Calculated properties

With r²SCAN, we obtain for substitutional Nb on the Ti site (Nb_Ti) in B1 TiC (substituted fraction x = 1/27) a density of states within about 0.4 eV of the Fermi level of 0.145 states/eV per atom. With vdW-DF2, we obtain for Mn substituting for Rh in TiRhPtZn (space group I-4m2) (20% Mn) a density of states within about 0.4 eV of the Fermi level of 0.497 states/eV per atom, a spin polarisation near the Fermi level of -16.27 %, a net spin moment of the cell of 2.041 μB and a largest spin moment on one atom of 2.412 μB. Calculations on a neutral Pt interstitial in Zr4IrPt (space group P4/mcc) (24-atom cell) with r²SCAN (remark: doubtful: the average over energy may be far from the value at the Fermi level itself, and can even change the other way) yield a density of states within about 0.4 eV of the Fermi level of 0.959 states/eV per atom. With HSEsol, we obtain for a neutral Au vacancy defect (Vac_Au) in AuCu4Sn (space group #216) (calculated in a cell of 24 atoms) a density of states within about 0.4 eV of the Fermi level of 0.312 states/eV per atom. Calculations on a neutral Ga vacancy defect (Vac_Ga) (10-fold site) in BaCo2Ga9 (space group #191) (calculated in a cell of 24 atoms) with HISS yield a density of states within about 0.4 eV of the Fermi level of 0.232 states/eV per atom. With PBEsol, we obtain for Zn substituting for Mg in Sr4Mg3 (space group Cmmm) (1 in 12) a density of states within about 0.4 eV of the Fermi level of 1.068 states/eV per atom. Calculations on a neutral P vacancy defect (Vac_P) (next to 1 Nb, 4 P and 4 Ta) in ordered Ta0.5Nb0.5SiP (space group #99) (calculated in a cell of 24 atoms) with PBEsol yield a density of states within about 0.4 eV of the Fermi level of 0.263 states/eV per atom. Calculations on MnCoPd6 (space group #123) with PBEsol yield a density of states within about 0.4 eV of the Fermi level of 1.122 states/eV per atom, a spin polarisation near the Fermi level of -34.33 % and a largest spin moment on one atom of 3.919 μB. With HSE06, we obtain for Nb4RhPt3 (space group P4/mmm) a density of states within about 0.4 eV of the Fermi level of 0.515 states/eV per atom. With r²SCAN, we obtain for substitutional In on the Ag site (In_Ag) in Ni3AgCu4 (space group #25) (substituted fraction x = 1/4) a density of states within about 0.4 eV of the Fermi level of 0.755 states/eV per atom, a spin polarisation near the Fermi level of -39.31 % and a largest spin moment on one atom of 0.530 μB. With r²SCAN, we obtain for substitutional Pd on the As site (Pd_As) in Cu3AsS4 (space group #215) (substituted fraction x = 1/4) a density of states within about 0.4 eV of the Fermi level of 0.447 states/eV per atom. With HISS, we obtain for a neutral W antisite on the Pd site (W_Pd) (site 4 of 5) in WMnPd14 (space group #123) (calculated in a cell of 32 atoms) (remark: doubtful: the cells may be in different spin or electronic states, so their differences needn't come from the stated change) a density of states within about 0.4 eV of the Fermi level of 0.476 states/eV per atom, a spin polarisation near the Fermi level of -6.63 % and a net spin moment of the cell of 8.072 μB. Calculations on substitutional Sb on the As site (Sb_As) in Sc3AsTe3 (space group #11) (substituted fraction x = 1/4) with r²SCAN yield a density of states within about 0.4 eV of the Fermi level of 0.154 states/eV per atom. Calculations on Ni3Au3Te8 (space group R-3m) with BLYP yield a density of states within about 0.4 eV of the Fermi level of 0.644 states/eV per atom. Calculations on Ni substituting for Rh (11-fold site) in SrRh6Sb3As (space group P-6m2) (1 in 18) with r2SCAN+rVV10 yield a density of states within about 0.4 eV of the Fermi level of 0.447 states/eV per atom. Calculations on a neutral vanadium vacancy defect (Va_V) in Hf2Ti2VN5 (space group #166) (calculated in a cell of 40 atoms) with r2SCAN+SOC yield a density of states within about 0.4 eV of the Fermi level of 0.414 states/eV per atom.